Formula & Space group & Functional & E above hull [meV per atom] & Crystal binding energy relative to isolated atoms [eV atom⁻¹] & ρ$_{calc}$ [g/cm^3] & Heat of formation with spin-orbit effects included [eV atom⁻¹] \\
\hline
KNaPt(CN)4·3H2O & Cc & r²SCAN+rVV10 & 133 & 4.65 & 2.79 & -0.610 \\